Simulation summary

B2 Be2 F1 K1 O6 Sr1 [P6₃/m, no. 176] by r2SCAN meta-GGA => V_zz(K) -1.35 ×10²¹ V/m², K quadrupolar asymmetry parameter η_Q 0.00, magnitude of the K quadrupole coupling constant 1.97 MHz, max. NQR freq. (K) 0.986 MHz, V_zz(Sr) -7.35 ×10²¹ V/m², Sr quadrupolar asymmetry parameter η_Q 0.00
C₁₃H₁₄N₂O₆S [P1̄, no. 2] by r2SCAN+rVV10 => V_zz(S) -1.86 ×10²¹ V/m², S quadrupolar asymmetry parameter η_Q 0.32, magnitude of the S quadrupole coupling constant 3.13 MHz, max. NQR freq. (S) 1.59 MHz
B1 Ni6 P2 [P6̄2m, no. 189] by r2SCAN meta-GGA => V_zz(B) -0.38 ×10²¹ V/m², B quadrupolar asymmetry parameter η_Q 0.00, magnitude of the B quadrupole coupling constant 0.370 MHz, max. NQR freq. (B) 0.185 MHz, V_zz(P) 2.26 ×10²¹ V/m², P quadrupolar asymmetry parameter η_Q 0.00
Al1 Te1 [Fmm2, no. 42] by r2SCAN+rVV10 => V_zz(Al) -3.36 ×10²¹ V/m², Al quadrupolar asymmetry parameter η_Q 0.01, magnitude of the Al quadrupole coupling constant 11.9 MHz, max. NQR freq. (Al) 3.58 MHz, V_zz(Te) -13.4 ×10²¹ V/m², Te quadrupolar asymmetry parameter η_Q 0.07